* Ta2CoAl3 [R-3m], Ti substituting for Ta, 1 in 8: r²SCAN density of states N(E) averaged over approximately EF ± 0.4 eV 0.737 states/eV per atom
* Ag2Au7Cu [Pm, No. 6]: r²SCAN+SOC density of states N(E) averaged over approximately EF ± 0.4 eV 0.269 states/eV per atom
* Y3AlN [Pm-3m, No. 221], Al-site Pb, 1 out of 7: r²SCAN density of states N(E) averaged over approximately EF ± 0.4 eV 0.403 states/eV per atom
* L21 FeCo2Ge: r²SCAN+rVV10 density of states N(E) averaged over approximately EF ± 0.4 eV 0.237 states/eV per atom, DOS spin polarization near EF 26.13 %, maximum local spin moment 3.142 μ_B
* Pd2Te2SeS, B substituting for Se in a sheet, 1 in 4: r²SCAN density of states N(E) averaged over approximately EF ± 0.4 eV 0.429 states/eV per atom
* Ti3VN4 [Cmmm, No. 65], neutral vanadium monovacancy, 32-atom simulation cell: LDA density of states N(E) averaged over approximately EF ± 0.4 eV 0.457 states/eV per atom
* Mg3Zr2Ga3 [Pmmm, No. 47], neutral Zr monovacancy, 32-atom simulation cell: HSE density of states N(E) averaged over approximately EF ± 0.4 eV 0.281 states/eV per atom
* Y3Pd2In3 [P31m], neutral Y vacancy, 24-atom cell: HSE density of states N(E) averaged over approximately EF ± 0.4 eV 0.499 states/eV per atom
* Nb10Mo [C2/m, No. 12]: MS0 density of states N(E) averaged over approximately EF ± 0.4 eV 1.274 states/eV per atom
* MoSi2O6 [C2/c, No. 15], neutral interstitial Cu atom, 36-atom simulation cell: LDA density of states N(E) averaged over approximately EF ± 0.4 eV 0.201 states/eV per atom, cell spin magnetic moment 0.014 μ_B, maximum local spin moment 0.004 μ_B
* PtSeTe [P2_1/m, No. 11], neutral Pt monovacancy, 24-atom simulation cell: LDA density of states N(E) averaged over approximately EF ± 0.4 eV 0.381 states/eV per atom
* Mg2VRh5B2 [P4/mbm]: r²SCAN+D3(BJ)-ATM density of states N(E) averaged over approximately EF ± 0.4 eV 0.332 states/eV per atom, DOS spin polarization near EF 31.31 %, maximum local spin moment 0.696 μ_B
* W3SnS4Se4 [Pm, No. 6], neutral Sn-on-W antisite defect (next to 1 S and 5 Se), 24-atom simulation cell: HSEsol density of states N(E) averaged over approximately EF ± 0.4 eV 0.287 states/eV per atom
* α-Cu3V2O8 [P-1], Sb substituting for V, 1 in 4: GGA-PBEsol (remark: doubtful: the moment doesn't fit the electron count, so bands are partly filled on this k-mesh) density of states N(E) averaged over approximately EF ± 0.4 eV 0.262 states/eV per atom, DOS spin polarization near EF -24.04 %, cell spin magnetic moment 3.814 μ_B, maximum local spin moment 0.586 μ_B
* β-Ti3Au: r²SCAN density of states N(E) averaged over approximately EF ± 0.4 eV 0.996 states/eV per atom
* Nb2Mo6CN7 [P3m1], P substituting for N (site 6 of 7), 14.3% P: mBEEF density of states N(E) averaged over approximately EF ± 0.4 eV 0.349 states/eV per atom